Compound	Space group	System	Method	Result
inverse spinel nickel gallium oxide	No. 74	temperature: 300	r²SCAN+U	4-phonon to total scattering rate ratio τ$_{4ph}$⁻¹/τ$_{tot}$⁻¹ for heat-carrying modes (phonon BTE, r2SCAN+U, 300 K) 3.0 %; MFP above which phonons contribute half of κ$_{L}$ at room temperature from the Boltzmann transport equation with r²SCAN+U 240.8 nm
orthorhombic KMn$_{2}$FeO$_{6}$	No. 63	temperature: 300	r²SCAN+U	4-phonon to total scattering rate ratio τ$_{4ph}$⁻¹/τ$_{tot}$⁻¹ for heat-carrying modes (phonon BTE, r2SCAN+U, 300 K) 12.2 %; MFP above which phonons contribute half of κ$_{L}$ at room temperature from the Boltzmann transport equation with r²SCAN+U 21.3 nm
Mg4MnO5	I4/m	temperature: 300	r²SCAN+U	4-phonon to total scattering rate ratio τ$_{4ph}$⁻¹/τ$_{tot}$⁻¹ for heat-carrying modes (phonon BTE, r2SCAN+U, 300 K) 6.0 %; MFP above which phonons contribute half of κ$_{L}$ at room temperature from the Boltzmann transport equation with r²SCAN+U 84.1 nm
orthorhombic YMoO$_{3}$	No. 62	temperature: 300	r²SCAN+U	4-phonon to total scattering rate ratio τ$_{4ph}$⁻¹/τ$_{tot}$⁻¹ for heat-carrying modes (phonon BTE, r2SCAN+U, 300 K) 29.0 %; MFP above which phonons contribute half of κ$_{L}$ at room temperature from the Boltzmann transport equation with r²SCAN+U 3.1 nm
ilmenite-type NiMnO$_{3}$	No. 148	temperature: 300	r²SCAN+U	4-phonon to total scattering rate ratio τ$_{4ph}$⁻¹/τ$_{tot}$⁻¹ for heat-carrying modes (phonon BTE, r2SCAN+U, 300 K) 3.0 %; MFP above which phonons contribute half of κ$_{L}$ at room temperature from the Boltzmann transport equation with r²SCAN+U 97.1 nm
cubic LaCu$_{7}$O$_{12}$	No. 204	-	r²SCAN+U	4-phonon to total scattering rate ratio τ$_{4ph}$⁻¹/τ$_{tot}$⁻¹ for heat-carrying modes (phonon BTE, r2SCAN+U, 300 K) 3.4 %
monoclinic W$_{3}$O$_{8}$	No. 4	temperature: 300	r²SCAN+U	4-phonon to total scattering rate ratio τ$_{4ph}$⁻¹/τ$_{tot}$⁻¹ for heat-carrying modes (phonon BTE, r2SCAN+U, 300 K) 33.5 %; MFP above which phonons contribute half of κ$_{L}$ at room temperature from the Boltzmann transport equation with r²SCAN+U 1.9 nm
orthorhombic RhWO$_{4}$	No. 65	temperature: 300	r²SCAN+U	4-phonon to total scattering rate ratio τ$_{4ph}$⁻¹/τ$_{tot}$⁻¹ for heat-carrying modes (phonon BTE, r2SCAN+U, 300 K) 4.7 %; MFP above which phonons contribute half of κ$_{L}$ at room temperature from the Boltzmann transport equation with r²SCAN+U 65.1 nm; increase in κ$_{L}$ for isotopically pure versus natural material at room temperature in r2SCAN+U 1.0 %